Simulation summary

| formula | symmetry | theory | result |
|---|---|---|---|
| RhRuS4 | P21/c | r2SCAN | shear modulus 85.7 GPa; Young's modulus 217 GPa; Poisson ratio 0.27; density 6.03 g/cm³; hydrostatic bulk modulus 154 GPa; universal anisotropy index 0.43 |
| EuY2TaO7 | Cmcm | r2SCAN | calculated least direct gap 0.66 eV; calculated band gap with spin-orbit coupling 0.61 eV |
| Y2CoIr3P4 | P-4m2 | r2SCAN | field gradient Vzz (Y) 0.78 ×10²¹ V/m²; field gradient's asymmetry (Y) 0.49; field gradient Vzz (Co) -4.88 ×10²¹ V/m²; field gradient's asymmetry (Co) 0.00; quadrupole coupling size (Co) 49.6 MHz; highest NQR line (Co) 10.6 MHz |
| LiPbP3O9 | P-1 | r2SCAN | field gradient Vzz (Li) -0.075 ×10²¹ V/m²; field gradient's asymmetry (Li) 0.33; quadrupole coupling size (Li) 0.073 MHz; highest NQR line (Li) 0.037 MHz; field gradient Vzz (Pb) 9.98 ×10²¹ V/m²; field gradient's asymmetry (Pb) 0.20 |
| CaIn6Te10 | C2 | r²SCAN + spin-orbit coupling | valence spin splitting 0.00 meV; valence spin splitting coefficient α 0.24 eV Å; conduction spin splitting 71 meV |
| TaNiAu2 | P4mm | r2SCAN | reflectance (450 nm) 44 %; reflectance (550 nm) 60 %; reflectance (633 nm) 67 %; reflectance (650 nm) 68 % |
| ScPt6Cu | P4/mmm | r2SCAN | interband ε2 (0.5 eV) 66; interband ε2 (0.75 eV) 59; interband ε2 (1 eV) 54; interband ε2 (1.25 eV) 33; interband ε2 (1.5 eV) 26; interband ε2 (2 eV) 22 |
| MgIn15Sn4 | P4/mmm | r2SCAN | interband ε2 (3 eV) 5.6; interband ε2 (5 eV) 1.1 |
| La5SiTe4 | I4/m | r²SCAN+rVV10 | mean Bader charge (La) 1.52 e; mean Bader charge (Si) -1.99 e; mean Bader charge (Te) -1.41 e |
| LiCu2F5 | Cmcm | r2SCAN | formation energy -2.1 eV/atom |
| USe2Cl2 | C2/m | r²SCAN+rVV10 | field gradient Vzz (Cl) -4.42 ×10²¹ V/m²; field gradient's asymmetry (Cl) 0.90; quadrupole coupling size (Cl) 8.72 MHz; highest NQR line (Cl) 4.91 MHz |
| Sc4Hf2Zr | Immm | r2SCAN | shear modulus 45.0 GPa; Young's modulus 112 GPa; Poisson ratio 0.24; density 6.29 g/cm³; hydrostatic bulk modulus 72.6 GPa; universal anisotropy index 0.33 |